Computed values

When Si-terminated NiSi2(111) with one Ni atom 0.7 Å below the surface replaced by Rh is calculated with rev-vdW-DF2, the signed vertical distance of Rh above the clean slab's top atoms is -0.64 Å, the displacement Δr of Rh from its nominal lattice site is 0.08 Å, the closest rhodium–silicon contact distance is 2.39 Å, the Bader charge on Rh is -1.45 e and the maximum relaxation distance of any host atom is 0.08 Å.
We ran rev-vdW-DF2 on a single Rh_Al defect in the first atomic layer of IrAl(110) (Al/Ir termination) and found that its signed vertical distance of Rh above the clean slab's top atoms is -0.01 Å, its displacement Δr of Rh from its nominal lattice site is 0.01 Å, its closest rhodium–iridium contact distance is 2.67 Å, its closest rhodium–aluminum contact distance is 2.89 Å, its Bader charge on Rh is -0.12 e and its maximum relaxation distance of any host atom is 0.11 Å.
When Rh_Sc in Al3Sc(111) (Al/Sc-terminated, site depth 0.2 Å) is calculated with rev-vdW-DF2, the signed vertical distance of Rh above the clean slab's top atoms is -0.66 Å, the displacement Δr of Rh from its nominal lattice site is 0.45 Å, the closest rhodium–aluminum contact distance is 2.47 Å, the Bader charge on Rh is -2.15 e and the maximum relaxation distance of any host atom is 0.10 Å.
When substitutional Rh at the Cu site 3.5 Å below the Al-terminated θ-CuAl2(001) surface is calculated with rev-vdW-DF2, the signed vertical distance of Rh above the clean slab's top atoms is -3.41 Å, the displacement Δr of Rh from its nominal lattice site is 0.06 Å, the closest rhodium–aluminum contact distance is 2.54 Å, the closest rhodium–copper contact distance is 2.54 Å, the Bader charge on Rh is -3.29 e and the maximum relaxation distance of any host atom is 0.20 Å.